{"compound": "Zr2BiO2 (001) surface", "space_group": "I4/mmm", "method": "DFT-r2SCAN", "surface energy per unit area [J m-2]": 0.89}
{"compound": "InLu15O16Se8 (40-3) surface", "space_group": "Cm", "method": "DFT-r2SCAN", "surface energy per unit area [J m-2]": 0.74}
{"compound": "FeB-type LaSi (010) surface", "method": "DFT-r2SCAN", "surface energy per unit area [J m-2]": 0.86}
{"compound": "magnesiochromite (Cr2MgO4)", "system": "(310) surface plane", "method": "r2SCAN+U", "remark": "may be polar", "surface energy per unit area [J m-2]": 2.08}
{"compound": "Mg5Sr (0001) surface", "space_group": "P6_3/mmc", "method": "DFT-r2SCAN", "surface energy per unit area [J m-2]": 0.63}
{"compound": "WBiBaKO6 (100) surface", "space_group": "F-43m", "method": "DFT-r2SCAN", "surface energy per unit area [J m-2]": 0.64}
{"compound": "MnCrZr (100) surface", "space_group": "Pm", "method": "DFT-r2SCAN", "surface energy per unit area [J m-2]": 1.90}
{"compound": "Ca4Mn2O7", "space_group": "Cmce", "system": "(001) surface", "method": "DFT-r2SCAN", "surface energy per unit area [J m-2]": 0.80}
{"compound": "InPd7Ge2 (112) surface", "space_group": "I4/mmm", "method": "DFT-r2SCAN", "surface energy per unit area [J m-2]": 1.44}
{"compound": "Al4ZnNi2La (100) surface", "space_group": "Immm", "system": "no spin", "method": "DFT-r2SCAN", "surface energy per unit area [J m-2]": 1.61}
{"compound": "Cd3Mg12BaTe16 (100) surface", "space_group": "I-43m", "method": "DFT-r2SCAN", "surface energy per unit area [J m-2]": 0.52}
{"compound": "cubic VSrO3 (100) surface", "method": "DFT-r2SCAN", "surface energy per unit area [J m-2]": 1.26}
{"compound": "Sc2Pt", "space_group": "Pnma", "system": "(001) surface", "method": "DFT-r2SCAN", "surface energy per unit area [J m-2]": 1.36}
{"compound": "GaZnAgSe3 (001) surface", "space_group": "Cm", "method": "r2SCAN+rVV10", "surface energy per unit area [J m-2]": 0.55}
{"compound": "Au4Pd3Ca2 (101) surface", "space_group": "Fmmm", "method": "DFT-r2SCAN", "surface energy per unit area [J m-2]": 1.07}
{"compound": "Th", "space_group": "Fm-3m", "system": "(331) surface", "method": "r2SCAN+rVV10", "surface energy per unit area [J m-2]": 1.50}